Q: What does GGA-PBEsol give for Ti4CoHg [P4/mmm]?
A: The DOS within ~0.2 eV of E_F is 0.727 states/eV per atom, the spin polarization near E_F is -2.86 %, the largest atomic spin magnetic moment is 0.449 μ_B, the magnetocrystalline anisotropy energy (MAE, easy axis positive) is 0.001 meV/atom, the volumetric magnetocrystalline anisotropy K_mc (positive for easy axis, negative for easy plane) is 0.008 MJ/m³ and the orbital moment of the most magnetic element is 0.016 μ_B.

Q: What does HSE give for VPdAu intermetallic [Pmmm] (uniaxial [001] strain of +2%)?
A: The DOS within ~0.2 eV of E_F is 0.395 states/eV per atom.

Task: estimate the optB88-vdW result for Au2AgSn4 [R-3m].
Answer: DOS within ~0.2 eV of E_F 0.417 states/eV per atom

Task: estimate the rev-vdW-DF2 result for Hf1 S2 Te4 Zr2 [Cm] ((001) biaxial strain, ε = +1.2%).
Answer: DOS within ~0.2 eV of E_F 0.239 states/eV per atom, ΔE vs. the undeformed cell 2.089 meV/atom and average in-plane normal stress (+ tensile, − compressive) 1.072 GPa

Q: What does r²SCAN give for Hf₂Zr₃N₄ (hafnium zirconium nitride) [P-3m1] (at 6 GPa) (remark: doubtful)?
A: The DOS within ~0.2 eV of E_F is 0.375 states/eV per atom.

Task: estimate the GGA-PBEsol result for As1 Mo1 O2 Sr1 [P4/mmm].
Answer: DOS within ~0.2 eV of E_F 0.355 states/eV per atom

Q: What does HSE give for In₃AuAl₃Ge₂ (indium gold aluminum germanide) [P-62m] ((10-10) biaxial strain, ε = -1.2%) (remark: doubtful)?
A: The DOS within ~0.2 eV of E_F is 0.301 states/eV per atom.

Q: What does r²SCAN give for FeCoMnNi intermetallic [P2/m] (remark: not the ground state)?
A: The DOS within ~0.2 eV of E_F is 0.848 states/eV per atom, the mean Fermi speed is 2.960 10⁵ m/s, the spin polarization near E_F is -53.80 % and the largest atomic spin magnetic moment is 3.257 μ_B.

Task: estimate the GGA-PBEsol result for Ir₄Ru₅Ni intermetallic [P4/mmm].
Answer: DOS within ~0.2 eV of E_F 1.073 states/eV per atom

Q: What does r2SCAN+SOC give for C2 Hf3 Mo2 N3 [R3m] (at 2.5 GPa)?
A: The DOS within ~0.2 eV of E_F is 0.349 states/eV per atom.

Task: estimate the HSE result for Fe2AlSi [P4/mmm].
Answer: DOS within ~0.2 eV of E_F 0.262 states/eV per atom, mean Fermi speed 6.258 10⁵ m/s, Voigt–Reuss–Hill shear modulus 160.0 GPa, Young's modulus (Voigt–Reuss–Hill average) 392.5 GPa, stiffness matrix element C11 471.7 GPa and stiffness matrix element C12 127.1 GPa

Q: What does PBEsol+SOC give for Sc₂Ir₃Sn₂ intermetallic [R3m]?
A: The DOS within ~0.2 eV of E_F is 0.402 states/eV per atom.

Q: What does r²SCAN give for TaAu5 [P-62m]?
A: The DOS within ~0.2 eV of E_F is 0.351 states/eV per atom.

Q: What does OFR2 give for GaCu2Ag [P4/mmm] (on the lattice of AuCu2Ag)?
A: The DOS within ~0.2 eV of E_F is 0.304 states/eV per atom and the mean Fermi speed is 10.40 10⁵ m/s.

Task: estimate the LDA result for FePt4Zn [P4/mmm] (-1.5% biaxial strain in the (001) plane).
Answer: DOS within ~0.2 eV of E_F 0.655 states/eV per atom, spin polarization near E_F -1.35 %, largest atomic spin magnetic moment 2.782 μ_B, orbital moment of the most magnetic element 0.046 μ_B and average in-plane normal stress (+ tensile, − compressive) -5.415 GPa

Q: What does GGA-PBEsol give for In2AlAs2Sb [P-3m1] (-0.5% biaxial strain in the (0001) plane)?
A: The DOS within ~0.2 eV of E_F is 0.458 states/eV per atom, the ΔE vs. the undeformed cell is 0.322 meV/atom and the average in-plane normal stress (+ tensile, − compressive) is -0.437 GPa.

Q: What does r²SCAN give for LaYAg₃Zn intermetallic [Cm] (ε_biax = +2% in the (100) plane, all other strains zero)?
A: The DOS within ~0.2 eV of E_F is 0.706 states/eV per atom, the ΔE vs. the undeformed cell is 7.728 meV/atom and the average in-plane normal stress (+ tensile, − compressive) is 2.646 GPa.

Q: What does LDA give for ZrTaMo₄ intermetallic [Cmmm]?
A: The DOS within ~0.2 eV of E_F is 0.541 states/eV per atom.

Task: estimate the TASK result for VAl₈ intermetallic [I4/mmm].
Answer: DOS within ~0.2 eV of E_F 0.431 states/eV per atom, spin polarization near E_F 8.99 % and largest atomic spin magnetic moment 2.231 μ_B

Task: estimate the HSE result for C1 Si4 Sn3 [Pmm2] ((001) biaxial strain, ε = -2%).
Answer: DOS within ~0.2 eV of E_F 0.046 states/eV per atom

Task: estimate the GGA-PBEsol result for V₂AlO₆ (vanadium aluminum oxide) [C2/m].
Answer: DOS within ~0.2 eV of E_F 0.398 states/eV per atom, spin polarization near E_F 81.36 % and largest atomic spin magnetic moment 0.484 μ_B

Q: What does WC give for YAuZn₂Ge (yttrium gold zinc germanide) [I4mm]?
A: The DOS within ~0.2 eV of E_F is 0.305 states/eV per atom.

Task: estimate the HSE result for BaVMnP₂ (barium vanadium manganese phosphide) [I-4m2] ((001) biaxial strain, ε = -0.75%) (remark: doubtful).
Answer: DOS within ~0.2 eV of E_F 0.168 states/eV per atom, spin polarization near E_F -96.69 % and largest atomic spin magnetic moment 3.760 μ_B

Q: What does SCAN+rVV10 give for Cu₂In₃Sn intermetallic [Cmmm]?
A: The DOS within ~0.2 eV of E_F is 0.395 states/eV per atom.